DFT results

SCAN gives Ba24LaO25 (I4/m) a mean atomic volume of 21.0 A^3/atom.